DFT results

monoclinic Ga2Al2NP3 [Pm]; HSE06+D3(BJ) (remark: doubtful: it includes the strain energy of another functional's geometry); energy relative to the C2 order: 0.848 meV/atom
monoclinic ordered TiSi0.5Ge1.5 [Pc]; revTPSS (remark: doubtful: it includes the strain energy of another functional's geometry); energy relative to the C2 order: -3.629 meV/atom
Hf2ZrCN2 [C2/m], C2/m order; PW91 (remark: doubtful: it includes the strain energy of another functional's geometry); energy relative to the C2 order: -0.878 meV/atom
orthorhombic ordered Ta0.5Nb0.5P [Imm2]; PET-OMat-S (machine-learned potential); energy relative to the C2 order: 0.517 meV/atom
monoclinic ordered Ta0.25Nb0.75P [Cc], Cc order with 38% unlike pairs; r2SCAN (remark: doubtful: it includes the strain energy of another functional's geometry); energy relative to the C2 order: 0.028 meV/atom
orthorhombic ordered CdSnAs0.5P1.5 [Fmm2]; PBE; energy relative to the C2 order: 21.95 meV/atom
monoclinic Sc3InGa2N6 [C2/m], C2/m order with 40% unlike pairs; HSE06 (remark: doubtful: it includes the strain energy of another functional's geometry); energy relative to the C2 order: -10.05 meV/atom
monoclinic ordered LiTa0.5Nb0.5O3 [C2/c]; LDA; energy relative to the C2 order: -0.113 meV/atom
monoclinic ordered Sn0.5Ge0.5Te [C2/m], C2/m order; SCAN (remark: doubtful: it includes the strain energy of another functional's geometry); energy relative to the C2 order: 4.675 meV/atom
monoclinic ordered AgGaSe0.5S1.5 [Cm], P1 order with 67% unlike pairs; LAK (remark: doubtful: it includes the strain energy of another functional's geometry); energy relative to the C2 order: 32.64 meV/atom